Q: What does DFT-r2SCAN give for C at the coincidence interface of Rh(111) with Ti(0001) (most stable site, one solute atom per 1.00 nm², matched at 16:13 surface cells, rotated by 13.9°, Ti strained by 1.6% and 1.6%) (remark: an idealized interface, with no sites tried inside the Ti; a lower structure may exist)?
A: The shortest C-Rh distance from the solute is 2.00 Å, the shortest C-Ti distance from the solute is 2.17 Å and the Voronoi volume of the C solute is 9.9 Å³.